SiN:H (Si-rich, amorphous, H content 13 at.%, model Si$_{52}$N$_{56}$H$_{16}$), one He atom, at one cell's bottleneck, in a ring of 9 Si and 5 N atoms, centred 1.33 Å from the nearest atom of the undisturbed glass, closest contact He to H 1.87 Å
functional: r²SCAN+rVV10
remark: not checked against measurements; the glass is a bond-switching model
E$_{a}$ for permeation (highest transition state on the easiest route through the glass vs. the free gas): 0.98 eV
diffusion energy barrier ΔE$_{diff}$ (top of the easiest pathway through the glass, with the lowest-energy site as zero): 1.01 eV
ZPE-corrected minus uncorrected permeation barrier: 0.06 eV

amorphous phase of Ta$_{2}$O$_{5}$, one triplet O2 molecule, at one cell's bottleneck, in a ring of 6 Ta and 6 O atoms, centred 1.22 Å from the nearest atom of the undisturbed glass, closest contact O to O 2.34 Å
functional: PBE0-D3(BJ) on r²SCAN+rVV10 geometries
remark: not checked against measurements; a learned potential made the glass; bonds of the glass change; the search can miss sites where the gas takes an electron or reacts
E$_{a}$ for permeation (highest transition state on the easiest route through the glass vs. the free gas): 2.89 eV
diffusion energy barrier ΔE$_{diff}$ (top of the easiest pathway through the glass, with the lowest-energy site as zero): 3.15 eV

amorphous phase of As$_{2}$Se$_{3}$, one H2 molecule, bottleneck of one cell, d(center–nearest atom) = 2.2 Å in the unperturbed host, guest–host d$_{min}$ = 2.59 Å for H···Se
functional: PBE0-D3(BJ) on r²SCAN+rVV10 geometries
remark: not checked against measurements; a learned potential made the glass; a lower path may be missing
E$_{a}$ for permeation (highest transition state on the easiest route through the glass vs. the free gas): 0.41 eV
diffusion energy barrier ΔE$_{diff}$ (top of the easiest pathway through the glass, with the lowest-energy site as zero): 0.53 eV

amorphous TiSi2O6, one NH3 molecule, at one cell's bottleneck, in a ring of 3 Ti, 3 Si and 6 O atoms, centred 1.84 Å from the nearest atom of the undisturbed glass, closest contact H to O 2.00 Å
functional: PBE0-D3(BJ) on r²SCAN+rVV10 geometries
remark: not checked against measurements; a learned potential made the glass
E$_{a}$ for permeation (highest transition state on the easiest route through the glass vs. the free gas): 0.32 eV
diffusion energy barrier ΔE$_{diff}$ (top of the easiest pathway through the glass, with the lowest-energy site as zero): 1.36 eV

amorphous SnO2, one triplet O2 molecule, at one cell's bottleneck, in a ring of 6 Sn and 6 O atoms, centred 1.28 Å from the nearest atom of the undisturbed glass, closest contact O to O 2.15 Å
functional: rev-vdW-DF2 on r²SCAN+rVV10 geometries
remark: not checked against measurements; a learned potential made the glass; bonds of the glass change; the search can miss sites where the gas takes an electron or reacts; a lower path may be missing; the top is approximate, as no saddle converged
E$_{a}$ for permeation (highest transition state on the easiest route through the glass vs. the free gas): 4.16 eV
diffusion energy barrier ΔE$_{diff}$ (top of the easiest pathway through the glass, with the lowest-energy site as zero): 2.28 eV

amorphous SiOₓ with x = 1.75 (modelled as Si40O70), one NH3 molecule, at one cell's bottleneck, in a ring of 10 Si and 9 O atoms, centred 1.86 Å from the nearest atom of the undisturbed glass, closest contact H to O 2.09 Å
functional: PBE0-D3(BJ) on r²SCAN+rVV10 geometries
remark: not checked against measurements; the glass is a bond-switching model; a lower path may be missing
E$_{a}$ for permeation (highest transition state on the easiest route through the glass vs. the free gas): 0.56 eV
diffusion energy barrier ΔE$_{diff}$ (top of the easiest pathway through the glass, with the lowest-energy site as zero): 1.29 eV

amorphous SiO_x network with stoichiometry x = 1.5 (represented by Si$_{44}$O$_{66}$), one HF molecule, at one cell's bottleneck, in a ring of 14 Si and 12 O atoms, centred 3.04 Å from the nearest atom of the undisturbed glass, closest contact H to O 2.68 Å
functional: r²SCAN+rVV10
remark: not checked against measurements; the glass is a bond-switching model; a lower path may be missing
E$_{a}$ for permeation (highest transition state on the easiest route through the glass vs. the free gas): -0.30 eV
diffusion energy barrier ΔE$_{diff}$ (top of the easiest pathway through the glass, with the lowest-energy site as zero): 0.29 eV
ZPE-corrected minus uncorrected permeation barrier: 0.02 eV

amorphous phase of GeS$_{2}$, one CO2 molecule, bottleneck of one cell, d(center–nearest atom) = 2.52 Å in the unperturbed host, guest–host d$_{min}$ = 2.88 Å for O···S
functional: PBE0-D3(BJ) on r²SCAN+rVV10 geometries
remark: not checked against measurements; a learned potential made the glass; the barrier is only a lower bound for its path
E$_{a}$ for permeation (highest transition state on the easiest route through the glass vs. the free gas): 0.39 eV
diffusion energy barrier ΔE$_{diff}$ (top of the easiest pathway through the glass, with the lowest-energy site as zero): 0.80 eV

amorphous phase of GeSe$_{2}$, one CO molecule, bottleneck of one cell, d(center–nearest atom) = 2.44 Å in the unperturbed host, guest–host d$_{min}$ = 2.87 Å for O···Se
functional: rev-vdW-DF2 on r²SCAN+rVV10 geometries
remark: not checked against measurements; a learned potential made the glass; what the saddle joins is unconfirmed; the top is approximate, as no saddle converged
E$_{a}$ for permeation (highest transition state on the easiest route through the glass vs. the free gas): 0.28 eV
diffusion energy barrier ΔE$_{diff}$ (top of the easiest pathway through the glass, with the lowest-energy site as zero): 0.53 eV

amorphous phase of CaMgSi$_{2}$O$_{6}$, one He atom, at one cell's bottleneck, in a ring of 3 Ca, 1 Mg, 2 Si and 6 O atoms, centred 1.56 Å from the nearest atom of the undisturbed glass, closest contact He to O 2.15 Å
functional: r²SCAN+rVV10
remark: not checked against measurements; a learned potential made the glass; bonds of the glass change
E$_{a}$ for permeation (highest transition state on the easiest route through the glass vs. the free gas): 0.87 eV
diffusion energy barrier ΔE$_{diff}$ (top of the easiest pathway through the glass, with the lowest-energy site as zero): 0.91 eV
ZPE-corrected minus uncorrected permeation barrier: 0.06 eV

amorphous Sc2O3, one triplet O2 molecule, at one cell's bottleneck, centred 1.57 Å from the nearest atom of the undisturbed glass, closest contact O to Sc 2.22 Å
functional: r²SCAN on r²SCAN+rVV10 geometries
remark: not checked against measurements; a learned potential made the glass; bonds of the glass change; the search can miss sites where the gas takes an electron or reacts; for the intact gas, which may also react with the glass; what the saddle joins is unconfirmed; the gas is partly an ion, which semilocal DFT favours; some of the gas's spin passes to the glass; a lower path may be missing; the top is approximate, as no saddle converged
E$_{a}$ for permeation (highest transition state on the easiest route through the glass vs. the free gas): 3.83 eV
diffusion energy barrier ΔE$_{diff}$ (top of the easiest pathway through the glass, with the lowest-energy site as zero): 1.76 eV

amorphous phase of La$_{2}$Si$_{2}$O$_{7}$, one N2 molecule, bottleneck of one cell, d(center–nearest atom) = 1.68 Å in the unperturbed host, guest–host d$_{min}$ = 2.44 Å for N···O
functional: PBE0-D3(BJ) on r²SCAN+rVV10 geometries
remark: not checked against measurements; a learned potential made the glass; bonds of the glass change; what the saddle joins is unconfirmed; the barrier is only a lower bound for its path; one of the path's saddles is unconfirmed, so the barrier may be too low
E$_{a}$ for permeation (highest transition state on the easiest route through the glass vs. the free gas): 2.16 eV
diffusion energy barrier ΔE$_{diff}$ (top of the easiest pathway through the glass, with the lowest-energy site as zero): 1.90 eV

amorphous phase of GeO$_{2}$, one N2 molecule, at one cell's bottleneck, in a ring of 8 Ge and 8 O atoms, centred 2.1 Å from the nearest atom of the undisturbed glass, closest contact N to O 2.56 Å
functional: r²SCAN+rVV10
remark: not checked against measurements; a learned potential made the glass; the top is approximate, as no saddle converged
E$_{a}$ for permeation (highest transition state on the easiest route through the glass vs. the free gas): 0.65 eV
diffusion energy barrier ΔE$_{diff}$ (top of the easiest pathway through the glass, with the lowest-energy site as zero): 0.94 eV
ZPE-corrected minus uncorrected permeation barrier: 0.05 eV

amorphous phase of Nb$_{2}$O$_{5}$, one N2 molecule, at one cell's bottleneck, in a ring of 7 Nb and 7 O atoms, centred 2 Å from the nearest atom of the undisturbed glass, closest contact N to O 2.38 Å
functional: rev-vdW-DF2 on r²SCAN+rVV10 geometries
remark: not checked against measurements; a learned potential made the glass; bonds of the glass change; a lower path may be missing
E$_{a}$ for permeation (highest transition state on the easiest route through the glass vs. the free gas): 2.28 eV

amorphous phase of LaAlO$_{3}$, one H2 molecule, at one cell's bottleneck, in a ring of 2 Al, 2 La and 4 O atoms, centred 1.79 Å from the nearest atom of the undisturbed glass, closest contact H to O 1.81 Å
functional: PBE0-D3(BJ) on r²SCAN+rVV10 geometries
remark: not checked against measurements; a learned potential made the glass; for the intact gas, which may also react with the glass
E$_{a}$ for permeation (highest transition state on the easiest route through the glass vs. the free gas): 1.11 eV
diffusion energy barrier ΔE$_{diff}$ (top of the easiest pathway through the glass, with the lowest-energy site as zero): 1.23 eV

amorphous phase of ZrSiO$_{4}$, one Kr atom, at one cell's bottleneck, in a ring of 2 Zr, 4 Si and 6 O atoms, centred 1.66 Å from the nearest atom of the undisturbed glass, closest contact Kr to O 2.57 Å
functional: PBE0-D3(BJ) on r²SCAN+rVV10 geometries
remark: not checked against measurements; a learned potential made the glass; bonds of the glass change
E$_{a}$ for permeation (highest transition state on the easiest route through the glass vs. the free gas): 4.45 eV
diffusion energy barrier ΔE$_{diff}$ (top of the easiest pathway through the glass, with the lowest-energy site as zero): 3.67 eV

amorphous GeSe, one H2O molecule, at one cell's bottleneck, in a ring of 8 Ge and 6 Se atoms, centred 2.29 Å from the nearest atom of the undisturbed glass, closest contact O to Ge 2.09 Å
functional: rev-vdW-DF2 on r²SCAN+rVV10 geometries
remark: not checked against measurements; a learned potential made the glass; a lower path may be missing
E$_{a}$ for permeation (highest transition state on the easiest route through the glass vs. the free gas): 0.81 eV
diffusion energy barrier ΔE$_{diff}$ (top of the easiest pathway through the glass, with the lowest-energy site as zero): 1.34 eV

amorphous Zr2Al2O7, one triplet O2 molecule, at one cell's bottleneck, in a ring of 4 Al, 3 Zr and 7 O atoms, centred 1.49 Å from the nearest atom of the undisturbed glass, closest contact O to Al 2.04 Å
functional: r²SCAN on r²SCAN+rVV10 geometries
remark: not checked against measurements; a learned potential made the glass; bonds of the glass change; the search can miss sites where the gas takes an electron or reacts; for the intact gas, which may also react with the glass; the gas is partly an ion, which semilocal DFT favours; a lower path may be missing
E$_{a}$ for permeation (highest transition state on the easiest route through the glass vs. the free gas): 4.69 eV
diffusion energy barrier ΔE$_{diff}$ (top of the easiest pathway through the glass, with the lowest-energy site as zero): 3.76 eV

amorphous phase of TiO$_{2}$, one N2 molecule, at one cell's bottleneck, in a ring of 6 Ti and 6 O atoms, centred 1.52 Å from the nearest atom of the undisturbed glass, closest contact N to Ti 2.09 Å
functional: r²SCAN on r²SCAN+rVV10 geometries
remark: not checked against measurements; a learned potential made the glass; bonds of the glass change; one of the path's saddles is unconfirmed, so the barrier may be too low; a lower path may be missing
E$_{a}$ for permeation (highest transition state on the easiest route through the glass vs. the free gas): 4.34 eV
diffusion energy barrier ΔE$_{diff}$ (top of the easiest pathway through the glass, with the lowest-energy site as zero): 2.72 eV

amorphous phase of MgAl$_{2}$O$_{4}$, one Ne atom, at one cell's bottleneck, in a ring of 5 Al, 1 Mg and 6 O atoms, centred 1.8 Å from the nearest atom of the undisturbed glass, closest contact Ne to Mg 2.08 Å
functional: rev-vdW-DF2 on r²SCAN+rVV10 geometries
remark: not checked against measurements; a learned potential made the glass
E$_{a}$ for permeation (highest transition state on the easiest route through the glass vs. the free gas): 2.33 eV
diffusion energy barrier ΔE$_{diff}$ (top of the easiest pathway through the glass, with the lowest-energy site as zero): 2.21 eV

amorphous Al3O3N, one triplet O2 molecule, at one cell's bottleneck, centred 1.08 Å from the nearest atom of the undisturbed glass, closest contact O to Al 2.01 Å
functional: PBE0-D3(BJ) on r²SCAN+rVV10 geometries
remark: not checked against measurements; a learned potential made the glass; bonds of the glass change; the search can miss sites where the gas takes an electron or reacts; for the intact gas, which may also react with the glass; the gas is partly an ion, which semilocal DFT favours; some of the gas's spin passes to the glass; the barrier is only a lower bound for its path
E$_{a}$ for permeation (highest transition state on the easiest route through the glass vs. the free gas): 4.07 eV
diffusion energy barrier ΔE$_{diff}$ (top of the easiest pathway through the glass, with the lowest-energy site as zero): 1.84 eV

amorphous phase of HfAl$_{2}$O$_{5}$, one Ne atom
functional: PBE0-D3(BJ) on r²SCAN+rVV10 geometries
remark: not checked against measurements; a learned potential made the glass; in some cells the top is approximate, as no saddle converged, or what the saddle joins is unconfirmed, or the barrier is only a lower bound for its path
median of E$_{TS}$ − E$_{gas}$ for permeation over 5 cells (TS: highest point of the easiest path through the glass, gas: free-gas reference state): 3.07 eV
median diffusion barrier over 5 cells (highest point on the lowest-barrier path through the glass, relative to the lowest-energy site): 2.42 eV

amorphous phase of MgSiO$_{3}$, one triplet O2 molecule, at one cell's bottleneck, in a ring of 1 Mg, 4 Si and 5 O atoms, centred 1.8 Å from the nearest atom of the undisturbed glass, closest contact O to Mg 2.14 Å
functional: r²SCAN on r²SCAN+rVV10 geometries
remark: not checked against measurements; a learned potential made the glass; the search can miss sites where the gas takes an electron or reacts; a lower path may be missing
E$_{a}$ for permeation (highest transition state on the easiest route through the glass vs. the free gas): 3.08 eV
diffusion energy barrier ΔE$_{diff}$ (top of the easiest pathway through the glass, with the lowest-energy site as zero): 2.89 eV

amorphous Na2Si2O5, one H2O molecule, at one cell's bottleneck, in a ring of 4 Na, 2 Si and 6 O atoms, centred 1.45 Å from the nearest atom of the undisturbed glass, closest contact H to O 1.53 Å
functional: rev-vdW-DF2 on r²SCAN+rVV10 geometries
remark: not checked against measurements; a learned potential made the glass; bonds of the glass change; for the intact gas, which may also react with the glass; a lower path may be missing
E$_{a}$ for permeation (highest transition state on the easiest route through the glass vs. the free gas): -0.28 eV
diffusion energy barrier ΔE$_{diff}$ (top of the easiest pathway through the glass, with the lowest-energy site as zero): 0.74 eV